the electron-induced dipolar dissociation of gaseous TaCl₂Br₃ into Cl⁻ and TaClBr₃⁺ was studied in PBE0-D3(BJ)//ωB97X-D3(BJ) (remark: not checked against measurements), where its thermochemical threshold at 0 K equals 6.98 eV.

Within PBE0-D3(BJ)//ωB97X-D3(BJ), electron ionization of gaseous Ru(CO)₂(NH₃) with neutral loss of Ru(CO)₂ to leave NH₃⁺ and 2 free electrons (remark: not checked against measurements) is found to have a thermochemical threshold at 0 K of 11.44 eV.

Within ωB97M-V//ωB97X-D3(BJ), the gas-phase dissociative electron attachment e⁻ + GeMe(OH)3 → GeMe(OH)2⁻ + OH (remark: not checked against measurements) is found to have a thermochemical threshold at 0 K of 2.65 eV.

Within PBE0-D3(BJ)//ωB97X-D3(BJ), electron ionization of gaseous AuCl(C₂H₄) with neutral loss of AuCl to leave C₂H₄⁺ and 2 free electrons (remark: not checked against measurements) is found to have a thermochemical threshold at 0 K of 12.38 eV.